alpha-GaN, defect pair of a Li substitutional on Ga and a Be interstitial, charge +1, spin 1/2, about Cs symmetry by r²SCAN on HSE06 geometries -> total beryllium spin population 0.00 electrons, total gallium spin population -0.02 electrons, total lithium spin population 0.03 electrons, total nitrogen spin population 1.00 electrons